DFT results

| Compound | Space group | System | Method | Ground-state Bader charge of N [e] | Bader charge difference Δq of N (defective minus pristine crystal) [e] |
|---|---|---|---|---|---|
| beta-Si3N4 | #176 | Si-site Pb, charge 0, atom: N with 2 Si at 1.69 Å and 1 Pb at 2.04 Å, 2.0 Å from the defect | r2SCAN | -1.98 | 0.33 |